Calculated properties

1. amorphous HfO2 with 6.7 OH per nm², reaction [C6H5O3P]H* + Hf(NMe2)4 → [C6H5O3P]Hf(NMe2)3* + HNMe2 (Hf(NMe2)4 = tetrakis(dimethylamido)hafnium) at a full inhibitor layer of phenylphosphonic acid (bound by PhPO3H2 + OH* → PC6H5O3* + H* + H2O; 3.3 per nm²), 1.19 nm² cell: r2SCAN+rVV10 (remark: not checked against measurements; one patch of a glass that a learned potential made) reaction energy to the adsorbed products, relative to the separated reactants -0.72 eV
2. Cu2O(100) with 5.6 bridging OH per nm² (a model of copper's native oxide), carrying the product of O-H* + MoO2(acac)2 → O-MoO2(acac)* + Hacac, reaction MoO2(acac)* + H2 → MoHO2* + Hacac, 1.43 nm² cell: r2SCAN+rVV10 (remark: the precursor's own reaction is doubtful) ΔE_ZPE of the transition state with respect to the isolated reactants 0.11 eV
3. clean W(110) surface, reaction AlEt3 → C6H14Al* + H* (by C-H scission; AlEt3 = triethylaluminium) at a full inhibitor layer of butanethiol (bound by BuSH → C4H9S* + ½ H2; 6.1 per nm²), less one molecule per cell,, 1.48 nm² cell: r2SCAN+rVV10 (remark: not checked against measurements; the inhibitors move aside, over an unknown barrier; the reference layer relaxed to a lower form) reaction energy to the adsorbed products, relative to the separated reactants -0.70 eV
4. amorphous Al₂O₃ surface bearing 7.2 OH groups per nm², reaction O-H* + MoO2Cl2 → O-MoO2Cl* + HCl at a full inhibitor layer of pinacolborane (bound by HBpin + H* → BC6H12O2* + H2; 2.7 per nm²), less one molecule per cell,, 1.11 nm² cell: HSE06-D3(BJ)//r2SCAN+rVV10 (remark: not checked against measurements; one patch of a glass that a learned potential made; the slab has a lower form) saddle-point energy relative to the isolated reactants -0.63 eV, surface reaction barrier starting from the adsorbed state 1.01 eV
5. amorphous MoO3 with 4.1 OH per nm² (a model of molybdenum's native oxide), carrying the product of Ru(chd)(CO)3 → Ru(chd)(CO)2* + CO, reaction Ru(chd)(CO)2* + H2 → Ru(chd)(CO)(H2)* + CO, 1.46 nm² cell: rev-vdW-DF2//r2SCAN+rVV10 (remark: not checked against measurements; an approximate top, which may be no true saddle; one patch of a glass that a learned potential made; the precursor's own reaction is doubtful) surface reaction barrier starting from the adsorbed state 1.47 eV, saddle-point energy relative to the isolated reactants 1.42 eV
6. clean Ru(0001) surface, bis(ethylcyclopentadienyl)ruthenium adsorbed on a full inhibitor layer of (tert-butyl)(dimethylamino)dimethylsilane (bound by SiMe2(tBu)(NMe2) → SiC8H20N* + ½ H2; 1.9 per nm²), 1.57 nm² cell: transition-state theory on rev-vdW-DF2//r2SCAN+rVV10 (remark: not checked against measurements; with estimated vibrations) Arrhenius Ea for molecular desorption at 250 °C 0.64 eV, log10 of the rate constant for non-dissociative desorption in s⁻¹ at 150 °C 10.6, log10 of the rate constant for non-dissociative desorption in s⁻¹ at 250 °C 12.1, log10 of the rate constant for non-dissociative desorption in s⁻¹ at 350 °C 13.1
7. clean TiN(100), reaction MoO2(acac)2 → C10H13MoO6* + H* (by C-H scission, on the surface's metal atoms; MoO2(acac)2 = bis(acetylacetonato)dioxomolybdenum), 1.78 nm² cell, gas at 10 Pa: transition-state theory on optB88-vdW//r2SCAN+rVV10 (remark: r2SCAN+rVV10 missed its lab check on sticking probabilities; crowded by its periodic images; with estimated vibrations) log kb (base 10, backward reaction, s⁻¹) at 250 °C 4.5, log10 of the reaction probability at 250 °C 0.0
8. clean Co(0001) surface, trimethoxy(propyl)silane adsorbed, 1.47 nm² cell: transition-state theory on r2SCAN+rVV10 Arrhenius Ea for molecular desorption at 250 °C 1.42 eV, log10 of the desorption prefactor of the molecularly adsorbed species in s⁻¹ at 250 °C 19.9, log10 of the rate constant for non-dissociative desorption in s⁻¹ at 150 °C 2.9, log10 of the rate constant for non-dissociative desorption in s⁻¹ at 250 °C 6.2, log10 of the rate constant for non-dissociative desorption in s⁻¹ at 350 °C 8.4, log10 of the rate constant for non-dissociative desorption in s⁻¹ at 450 °C 9.9
9. clean (010) surface of orthorhombic NiSi (Pnma, b < a and b < c), reaction [C6H5N]H* + Hf(NMe2)4 → [C6H5N]Hf(NMe2)3* + HNMe2 (Hf(NMe2)4 = tetrakis(dimethylamido)hafnium) at a full inhibitor layer of aniline (bound by aniline → C6H6N* + H*; 2.7 per nm²), 1.13 nm² cell, gas at 10 Pa: transition-state theory on optB88-vdW//r2SCAN+rVV10 (remark: not checked against measurements; other bonds change too; the slab has a lower form; with estimated vibrations) Arrhenius-form activation energy for release of the gaseous product from the surface at 250 °C 0.77 eV, log10 k in s⁻¹ for the product desorption step at 250 °C 11.0
10. methylated amorphous SiO2 (a model of SiOCH), with 2.8 Si-CH3 and 1.4 OH per nm², carrying the product of O-H* + Ru(dmpd)2 → O-Ru(dmpd)* + Hdmpd, reaction Ru(dmpd)* + H2 → RuH* + Hdmpd, 1.45 nm² cell: ωB97M-V//r2SCAN+rVV10 (remark: not checked against measurements; a spin crossing wasn't calculated; one patch of a glass that a learned potential made; the precursor's own reaction is doubtful; the slab may have a lower form) surface reaction barrier starting from the adsorbed state 0.43 eV, saddle-point energy relative to the isolated reactants -0.16 eV
11. clean Cu(111) surface, reaction C3H7O* → C3H6O + H* at a full inhibitor layer of isopropanol (bound by iPrOH → C3H7O* + ½ H2; 3.4 per nm²), 1.48 nm² cell: r2SCAN+rVV10 C–H separation at the saddle point for the bond that breaks 1.76 Å, O-Cu interatomic distance at the TS geometry (min. of 3 bonds broken in the reaction) 2.13 Å, longest oxygen–copper distance in the transition state among the 3 such bonds broken in the reaction 2.70 Å, minimum possible magnitude of the transition state's imaginary frequency 833 cm⁻¹, ZPE correction to the barrier -0.22 eV
12. Si(100)-(2×1), with one NH2 and one H on each dimer, and every NH2 on the same side of the row, reaction [C4H9S]* + HfCl4 → Cl* + [C4H9S]HfCl3 at a full inhibitor layer of butanethiol (bound by BuSH + NH2* → C4H9S* + NH3; 3.4 per nm²), 1.18 nm² cell, gas at 10 Pa: transition-state theory on rev-vdW-DF2//r2SCAN+rVV10 (remark: not checked against measurements; the separated products may be too high; with estimated vibrations) Arrhenius-form activation energy for release of the gaseous product from the surface at 250 °C 0.72 eV, log10 k in s⁻¹ for the product desorption step at 250 °C 12.5
13. OH-terminated disordered RuO₂ layer on Ru(0001) at 3.8 OH/nm², modelling native ruthenium oxide, reaction [C4H11O3P]* + Ru(tmm)(CO)3 → [C4H11O3P]Ru(tmm)(CO)2* + CO (Ru(tmm)(CO)3 = tricarbonyl(trimethylenemethane)ruthenium) at a full inhibitor layer of butylphosphonic acid (bound by BuPO3H2 + OH* → PC4H10O3* + H2O; 3.8 per nm²), 1.57 nm² cell, gas at 10 Pa: transition-state theory on r2SCAN+rVV10 (remark: not checked against measurements; one patch of a glass that a learned potential made; with estimated vibrations) log10 k in s⁻¹ for the product desorption step at 250 °C 10.0, log10 of the reaction probability at 250 °C -15.6
14. O-precovered Mo(110) (θ = 0.5 ML, threefold hollows, 2×1 structure), reaction Ru(tmm)(CO)3 → RuC6H6O2* + CO* (Ru(tmm)(CO)3 = tricarbonyl(trimethylenemethane)ruthenium) at a full inhibitor layer of butanethiol (bound by BuSH → C4H9S* + ½ H2; 5.0 per nm²), 1.82 nm² cell, gas at 10 Pa: transition-state theory on r2SCAN+rVV10 (remark: not checked against measurements; a structure isn't fully relaxed; from a constrained structure, not a true saddle; the final products' energy is unknown; with estimated vibrations) log₁₀ of the net reaction rate per surface site (s⁻¹) at 150 °C, side reactions ignored -39.9, log₁₀ of the net reaction rate per surface site (s⁻¹) at 250 °C, side reactions ignored -32.5, log₁₀ of the net reaction rate per surface site (s⁻¹) at 350 °C, side reactions ignored -27.5
15. Si₀.₅Ge₀.₅(100) surface in which each Si–Ge dimer has OH on Si and H on Ge, with the OH alternating between the two sides of the row, MoF6 adsorbed, 1.22 nm² cell, gas at 10 Pa: transition-state theory on optB88-vdW//r2SCAN+rVV10 (remark: not checked against measurements; an electron probably moves on adsorption; one random arrangement of the alloy) log10 of the equilibrium fractional coverage by the intact molecule at 250 °C, ignoring reactions -1.6
16. bare C54-phase TiSi₂(001), reaction Hf(NMe2)4 → C8H23HfN4* + H* (by C-H scission; Hf(NMe2)4 = tetrakis(dimethylamido)hafnium) at a full inhibitor layer of pyridine (bound by pyridine → C5H4N* + H*; 3.8 per nm²), less one molecule per cell,, 1.57 nm² cell, gas at 10 Pa: transition-state theory on optB88-vdW//r2SCAN+rVV10 (remark: not checked against measurements; from a constrained structure, not a true saddle; its electronic state is in doubt; the slab has a lower form; with estimated vibrations) lg(k/s⁻¹) for the reaction starting from the adsorbed state, 250 °C -8.0, log kb (base 10, backward reaction, s⁻¹) at 250 °C 3.9, log10 of the reaction probability at 250 °C -16.9